When the (110) surface of SrGaSb (Pnma) (8.3 Å film) is calculated with r²SCAN, the mean distance to the nearest neighbour is 2.916 Å, the distance between the film's outermost nuclei is 7.706 Å and the shortest distance between two atoms is 2.686 Å.
When Nb4RuRhAl6 (P-3m1) is calculated with LDA, the energy of formation is -0.5 eV/atom.
When Ba3Sc2Bi4 (C2/m) is calculated with GGA-PBEsol (remark: doubtful: the gap is so narrow that the bands may be inverted), the hole mass (harmonic mean over directions) is 0.411 m_e.
We ran r²SCAN on substitutional Ti on the Sc site (Ti_Sc) (next to 1 Co, 4 Rh, 6 Sc and 3 Zn) in Sc4Rh2CoZn (R-3m) (site fraction 1/16) and found that its density of states within about 0.4 eV of the Fermi level is 0.510 states/eV per atom.
We ran HSEsol on the (11-20) face of CaZrO3 (R3c) (film 11.3 angstroms in thickness) and found that its ionization energy is 6.9 eV.
We ran r²SCAN on NbAl2W12 (I4/m) and found that its volume is 16 Å³/atom.
When the (11-20) face of NiAs-type CoSb (film 7.6 angstroms in thickness) is calculated with LDA, the density of states within about 0.4 eV of the Fermi level is 1.291 states/eV per atom.
When a film with its surfaces parallel to the (100) planes of HgZnSe2 (thickness ≈ 11 Å, indexed as {10-10} in the underlying hexagonal cell, Te substituted for the outermost Se) is calculated with r²SCAN, the calculated smallest direct gap is 0.790 eV.
We ran mBEEF on Nb2V3Al (R-3m) and found that its density of states within about 0.4 eV of the Fermi level is 1.053 states/eV per atom.
When Sn3SiSe5O3 (C2) is calculated with r²SCAN (remark: doubtful: the cell and its end members may not have kept one structure), the energy of mixing from Sn3SiO8 and Sn3SiSe8 in the C222 structure is 303.4 meV/atom.
When Mg2ZnO3 (Cmc21) is calculated with GGA-PBEsol, the energy of formation is -2.3 eV/atom.
When a neutral As monovacancy (V_As) (site 1 of 2) in Ga2Al2PAs3 (Amm2) (32-site supercell) is calculated with r²SCAN (remark: doubtful), the net spin moment of the cell is 0.333 μB and the largest spin moment on one atom is 0.045 μB.
When substitutional Zr on the Y site (Zr_Y) (next to 3 As and 3 Te) in Y3AsTe2 (P-3m1) (site fraction 1/12) is calculated with r2SCAN+SOC, the density of states within about 0.4 eV of the Fermi level is 0.507 states/eV per atom.
We ran HSE on Ba3W2O9 (R-3m) and found that its calculated widest gap near the Fermi level is 4.132 eV and its calculated gap between filled and empty levels is 4.132 eV.
We ran GGA-PBEsol on CsRbTe (P4/nmm) and found that its bulk modulus is 12 GPa.
We ran HSE on the (10-10) surface of MgYPd (P-62m) (12.8 Å film) and found that its density of states within about 0.2 eV of the Fermi level is 0.701 states/eV per atom.
When Co4ZnGa3 (R-3m) is calculated with GGA-PBEsol, the energy of formation is -0.3 eV/atom.
We ran HISS on the (101) face of Ca2Pd3 (P4/mbm) (film 10.7 angstroms in thickness) (remark: doubtful: it includes the strain energy of another functional's geometry) and found that its surface energy is 0.9 J/m2.
When substitutional I on the S site (I_S) (next to 1 Ca and 3 Mo) in Chevrel phase CaMo6S8 (doped with 12.5% iodine) is calculated with r²SCAN, the density of states within about 0.4 eV of the Fermi level is 0.404 states/eV per atom.
We ran GGA-PBEsol on neutral antisite Ru on the Al sublattice (Ru_Al) (8-fold site) in Ru3PtAl4 (R-3m) (32-site supercell) and found that its density of states within about 0.4 eV of the Fermi level is 0.475 states/eV per atom.
When a neutral F interstitial (F_i) in IrCoPbO6 (P312) (27-site supercell) is calculated with r2SCAN+rVV10 (remark: doubtful: the cells may be in different spin or electronic states, so their differences needn't come from the stated change), the density of states within about 0.4 eV of the Fermi level is 0.499 states/eV per atom.
We ran GGA-PBEsol on the (001) face of SrZnCl4 (I41/a) (film 7.1 angstroms in thickness) and found that its surface energy is 0.2 J/m2.
When Cr15Sb (Cm) (intermediate pair configuration) is calculated with PET-OMat-S (machine-learned potential) (remark: doubtful: the cell, or its vacuum, may be too small for this result), the interaction energy of the pair (negative for attraction) is -0.764 eV.
When substitutional Ta on the Nb site (Ta_Nb) (5-fold site) in γ-Nb4N3 (I4/mmm) (site fraction 1/20) is calculated with r²SCAN, the substitution energy is 0.1 eV.